We ran DFT-LDA on Zr2SnGeSi2N8 in Pm (remark: doubtful: it includes the strain energy of another functional's geometry) and found that its energy of mixing ΔE_mix (reference states: Sn3GeSi2N8 and Zr3GeSi2N8, both in space group Pm) is -11.33 meV atom⁻¹.